At the DD-RSH-CAM level, platinum at the zinc position in cubic ordered ZnSe0.25S0.75 in #215 (an ordered alloy) shows a nearest-neighbor Pt-S distance (charge state -1) of 2.28 Å, an off-center displacement of Pt (charge state -1) of 0.73 Å, a nearest-neighbor Pt-S distance (charge state -2) of 2.34 Å and an off-center displacement of Pt (charge state -2) of 0.83 Å.